First-principles data

Pt(001) on Mg2SiO4(100) (olivine structure) / r2SCAN+rVV10 with HSE06 band edges / n-type Schottky barrier height 4.18 eV